ilmenite NiTiO3 (R-3), Mo substituting for Ti, 1 in 8 by GGA-PBEsol (remark: not the ground state) => substitutional energy 3.5 eV
ordered Ba0.5Sr0.25Ca0.25S (P2/m) by HSE => unit-cell edge length a 7.512 Å, lattice constant b 4.338 Å, c 7.540 Å, angle between the a and c axes of the conventional cell 109.4 degrees
ordered GaTe0.5S0.5 (P63mc), 2D sheet, layer count 2 by DFT-LDA (remark: doubtful) => electron affinity (EA) 4.1 eV
V3Cr5 (Im-3m) by AM05 (remark: doubtful: it includes the strain energy of another functional's geometry) => E_form -0.1 eV atom⁻¹
V12Co3Pd (Fm-3) by GGA-PBEsol => E_form -0.2 eV atom⁻¹
Br6Tl2Zr, slab model of the (001) surface, around 12 Å in thickness, indices relative to the ordered structure's axes, outermost Br exchanged for Cl by TM => electron affinity (EA) 4.0 eV
Ti2NbCN2 (I4mm) by PET-OMat-S (machine-learned potential) => bulk modulus B 260 GPa
O2Te (P212121) by B3LYP => theoretical largest energy gap near the Fermi level 4.657 eV, theoretical electronic gap between occupied and empty levels 4.657 eV; vs experiment: O2Te (amorphous): optical gap 3.79 eV (bulk glass)
hexagonal GaO3Y (P63cm), Se incorporated on the Ga sublattice (Se_{Ga}), on 1 of 6 sublattice sites by DFT-LDA (remark: doubtful: differences from other cells or methods may come from unequal k-meshes, smearings or other settings) => maximum site-projected spin moment 0.288 Bohr magnetons
Cd2MgSe3 (010) (Imm2), 12.8 Å thick by N12 => electron affinity (EA) 4.1 eV
Al2CuO4 (Fddd), Ni incorporated on the Cu sublattice (Ni_{Cu}), on 1 of 4 sublattice sites by r²SCAN (remark: doubtful: the cells may differ in a second way, such as a distortion that only some of them made, so their differences needn't come from the stated change) => substitutional energy -0.5 eV
F6RuTl (11-20) (R-3m), 7.7 Å thick by r²SCAN => maximum site-projected spin moment 1.808 Bohr magnetons
Al4B4NiOs (P4/m) by r²SCAN => density of states within about 0.4 eV of the Fermi energy 0.214 states/eV per atom, enthalpy of mixing ΔH_mix from the P4/mbm end members NiAl2B2 and OsAl2B2 -1.058 meV atom⁻¹
Cu2ZnSnS4 (Pmn21), O substituting for S (site 3 of 3), 1 in 16 by HSE => theoretical electronic gap between occupied and empty levels 1.238 eV
NiSiP2 (P3m1) by r²SCAN => density of states within about 0.4 eV of the Fermi energy 0.359 states/eV per atom
AuSrZn3 (100) (I4mm), 4.3 Å thick by vdW-DF3-opt1 (remark: doubtful: it includes the strain energy of another functional's geometry) => specific surface energy 0.9 J/m^2
Bi2S2Te (R-3m) by rVV10 (remark: without LO-TO splitting) => top zone-centre optical mode 226 cm^-1
AsBaO6V (11-20) (P312), 5.0 Å thick by HSE => theoretical direct band gap 4.763 eV
N6Zn (C2), Mo incorporated on the Zn sublattice (Mo_{Zn}), 12.5% Mo doping by GGA-PBEsol (remark: doubtful: differences from other cells or methods may come from unequal k-meshes, smearings or other settings) => maximum site-projected spin moment 0.833 Bohr magnetons
rock-salt ScSe, Lu incorporated on the Sc sublattice (Lu_{Sc}), on 1 of 16 sublattice sites by DFT-LDA => density of states within about 0.4 eV of the Fermi energy 0.656 states/eV per atom
As2Ni7Ta (I4/mmm), neutral Ta vacancy defect (Vac_{Ta}), 50 atoms per supercell by HISS => density of states within about 0.4 eV of the Fermi energy 0.305 states/eV per atom
Br3ClI2Rb2Te (Cm) by GGA-PBEsol (remark: doubtful) => CBM effective mass 0.48 m0
In2SSe2 (C2/m), 2D sheet, layer count 2 by DFT-LDA => electron affinity (EA) 5.1 eV
Pd3Te2, (010) film, about 11 Å thick, with S for the outermost Te by r²SCAN (remark: doubtful) => density of states within about 0.2 eV of the Fermi energy 0.487 states/eV per atom
AgAuMgSr (R3m) by GGA-PBEsol => density of states within about 0.4 eV of the Fermi energy 0.430 states/eV per atom
AlLa2Pd6 (10-10) (P-3m1), 14.9 Å thick by HSE => density of states within about 0.2 eV of the Fermi energy 0.316 states/eV per atom
CrIr (101) (P4/mmm), 10.7 Å thick by vdW-DF (remark: doubtful) => WF 4.9 eV
AlTa (110) (I41/amd), 11.1 Å thick by optB88-vdW (remark: doubtful: it includes the strain energy of another functional's geometry) => specific surface energy 2.3 J/m^2
Sc2GaAlN4 (C2/m) by HSE => E_form -1.3 eV atom⁻¹
Ba3Hf2MnO9 (P-3m1), neutral O vacancy defect (Vac_{O}) (next to 1 Hf and 1 Mn), 30-atom host supercell, chemical potentials taken from the elemental phases by r²SCAN+rVV10 (remark: doubtful: it includes the strain energy of another functional's geometry) => ΔE_f 4.7 eV
YNb2Fe2 (I4/mmm), neutral Nb-on-Fe antisite, 25-atom cell, from the pure elements by r²SCAN => ΔE_f 1.3 eV
SrMg2H6 (P4/mmm), Sb substituting for Mg, 1 in 8 by r²SCAN (remark: doubtful) => maximum site-projected spin moment 0.070 Bohr magnetons